Calculated properties

DFT-HSE06 run on radium thorium bromide (RaThBr₆) (space group P4₂/mcm, No. 132) finished: theoretical band gap = 4.93 eV
DFT-r2SCAN run on copper hafnium zirconium selenide (Cu₂HfZrSe₄) (space group Fmm2, No. 42) finished: volumetric mass density = 6.16 g/cm³, decomposition energy ΔE_d (compound minus competing phases) = 487 meV per atom, cohesive energy (E_coh) = 4.43 eV per atom, N(E_F) = 0.47 per eV per atom
r²SCAN+rVV10 run on HfNF (space group R-3m, No. 166) finished: cell volume per atom = 11.4 Å^3/atom
r²SCAN+U+rVV10 run on Ca2Mn2AsCl5 (space group P-3m1) finished: volumetric mass density = 2.93 g/cm³, decomposition energy ΔE_d (compound minus competing phases) = -27 meV per atom
DFT-PBE run on TlBS2 (space group C2/c), no spin finished: volumetric mass density = 5.06 g/cm³, cohesive energy (E_coh) = 4.02 eV per atom
DFT-r2SCAN run on hafnium carbide (Hf₆C) (space group P-31m, No. 162) finished: theoretical band gap = 0.00 eV
DFT-PBE run on Sc6SnB10 (space group P-6m2), no spin finished: formation energy per atom = -0.80 eV per atom
DFT-HSE06 run on LiBaVO4 (space group P63) finished: theoretical E_g (direct) = 5.61 eV
DFT-r2SCAN run on iron aluminum oxide (FeAl₃O₆) (space group Pm, No. 6) finished: formation energy per atom = -2.79 eV per atom
r²SCAN+U run on Cr2VO4 (space group I41md) (remark: the magnetic order is undecided) finished: site magnetic moment (max.) = 2.56 μB, saturation magnetic polarisation J_s = 1.39 T, min(E_non-FM) − E_FM = 0.0 meV per magnetic atom
DFT-r2SCAN run on lutetium palladium nitride (Lu₂PdN₂) (space group P4/nmm, No. 129) finished: formation energy per atom = -1.56 eV per atom
r²SCAN+rVV10 run on Cd(H2PO2)2 (space group C2/c) finished: formation energy per atom = -1.20 eV per atom
r²SCAN+U run on double perovskite Sr₂MnUO₆ finished: site magnetic moment (max.) = 4.20 μB, saturation magnetic polarisation J_s = 0.41 T, min(E_non-FM) − E_FM = 1 meV per magnetic atom
DFT-r2SCAN run on CuIrTeSe₃ (space group P2₁, No. 4) finished: formation energy per atom = -0.25 eV per atom
r²SCAN+rVV10 run on cesium bismuth bromide (CsBiBr₆) (space group R-3, No. 148) finished: formation energy per atom = -0.82 eV per atom
DFT-r2SCAN run on tantalum vanadium osmium germanide (Ta₃VOs₂Ge₃) (space group Amm2, No. 38) finished: net spin moment = 0.00 μ_B/atom